[DFT (r2SCAN)] RhCa2Ge (No. 38): atomic volume = 24.4 Å³ per atom
[DFT (r2SCAN)] PdZr6Ge2 (No. 189): bulk modulus B0 = 124 GPa